First-principles data

ωB97X-D3(BJ) gives the reactant complex of the gas-phase ligand exchange Rh(EtCp)(chd) + AlH3 → RhH(chd) + AlH2(EtCp) (singlet; chd: 1,3-cyclohexadiene) a Rh-C distance (bond that the reaction breaks) of 2.20 Å, a Rh-C Mayer bond order (bond that the reaction breaks) of 1.91, a Al-H distance (bond that the reaction breaks) of 1.60 Å, a Al-H Mayer bond order (bond that the reaction breaks) of 0.91, a Rh-H distance (bond that the reaction forms) of 3.40 Å and a Rh-H Mayer bond order (bond that the reaction forms) of 0.03.
optB88-vdW//rev-vdW-DF2 predicts that Cl adsorbed on the Si-terminated (112) surface of tetragonal WSi2 with 4.8 preadsorbed I atoms per nm² (1.24 nm² cell) (remark: the same calculation in rev-vdW-DF2 missed its lab check on clean surfaces; the surface itself rearranges; the layer rearranges into a higher form than its reference, and a lower one may exist) has an adsorption energy (negative if bound) of -2.79 eV and a change in adsorption energy from the clean surface (positive if weaker) of 1.01 eV.